Computed values

Formula, Space group, Functional, Remark, Result
cubic HfMn₃Rh₄, Im3̄m, DFT (r2SCAN), -, formation energy -0.66 eV per atom
tetragonal ScTiSn, P4/nmm, DFT (r2SCAN), "metallic, and in good metals electrons carry most of the heat", bulk over shear modulus 2.10; longitudinal sound speed 5.14 km/s; transverse sound speed 2.77 km/s; mean sound speed 3.10 km/s; Debye temperature 331 K; minimum lattice thermal conductivity 0.77 W/(m K)
trigonal Sc₂CF₂, P3̄m1, r2SCAN+rVV10, -, mean electron effective mass 0.66 electron masses
hexagonal CaPd₆As₄, P6̄m2, DFT (r2SCAN), -, resistivity times mean free path along worst axis 20.8 ×10⁻¹⁶ Ω m²